Calculated properties

gas-phase ion-pair formation e⁻ + SiEt(NMe2) → SiEt⁻ + NMe2⁺ (rearranged) + e⁻ by PBE0-D3(BJ)//ωB97X-D3(BJ) (remark: not checked against measurements) -> thermochemical threshold energy at 0 K 8.77 eV
the gas-phase ion-pair formation e⁻ + In(NMe2)2 → In(NMe2)⁻ + NMe2⁺ (rearranged) + e⁻ by PBE0-D3(BJ)//ωB97X-D3(BJ) (remark: not checked against measurements) -> thermochemical threshold energy at 0 K 6.25 eV
the gas-phase ion-pair formation e⁻ + SbH(tBu)2 → SbH(tBu)⁻ + tBu⁺ + e⁻ by B2GP-PLYP-D3(BJ)//ωB97X-D3(BJ) (remark: not checked against measurements) -> thermochemical threshold energy at 0 K 7.57 eV
gas-phase dissociative electron attachment e⁻ + ZrCp(NMe2) → ZrCp + NMe2⁻ by CCSD(T)//ωB97X-D3(BJ) (remark: not checked against measurements; a ground state's spin is unsure) -> thermochemical threshold energy at 0 K 3.49 eV
the gas-phase dissociative ionization e⁻ + Zr(NMe2)3(O2CH) → Zr(NMe2)2(O2CH) + NMe2⁺ (rearranged) + 2 e⁻ by ωB97M-V//ωB97X-D3(BJ) (remark: not checked against measurements) -> thermochemical threshold energy at 0 K 9.53 eV
gas-phase dissociative ionization e⁻ + SbCl2(NHtBu) → SbCl(NHtBu)⁺ + Cl + 2 e⁻ by r2SCAN-D4//ωB97X-D3(BJ) (remark: not checked against measurements) -> thermochemical threshold energy at 0 K 10.23 eV
gas-phase dissociative ionization e⁻ + VCl3(NMe2) → VCl3 + NMe2⁺ (rearranged) + 2 e⁻ by CCSD(T)//ωB97X-D3(BJ) (remark: not checked against measurements; some of this molecule's thresholds have a large triples correction; spin-contaminated) -> thermochemical threshold energy at 0 K 8.77 eV
gas-phase dissociative electron attachment e⁻ + Se(NEt2)(OH) → Se(NEt2) + OH⁻ by r2SCAN-D4//ωB97X-D3(BJ) (remark: not checked against measurements) -> thermochemical threshold energy at 0 K 0.83 eV
gas-phase dissociative ionization e⁻ + SiF2(NMe2) → SiF2 + NMe2⁺ (rearranged) + 2 e⁻ by CCSD(T)//ωB97X-D3(BJ) (remark: not checked against measurements) -> thermochemical threshold energy at 0 K 7.79 eV
the gas-phase ion-pair formation e⁻ + GeMe3(dmp) → GeMe3⁻ + dmp⁺ (rearranged) + e⁻, dmp: 3-dimethylaminopropyl by ωB97M-V//ωB97X-D3(BJ) (remark: not checked against measurements) -> thermochemical threshold energy at 0 K 7.06 eV
e⁻ + Pt(NH$_{2}$)(acac) → acac⁻ + Pt(NH$_{2}$) DEA reaction of the free molecule, acac: acetylacetonato by r2SCAN-D4//ωB97X-D3(BJ) (remark: not checked against measurements) -> thermochemical threshold energy at 0 K 0.98 eV
gas-phase dissociative ionization e⁻ + BMe2(CH2Ph) → BMe2⁺ + CH2Ph + 2 e⁻ by PBE0-D3(BJ)//ωB97X-D3(BJ) (remark: not checked against measurements) -> thermochemical threshold energy at 0 K 9.82 eV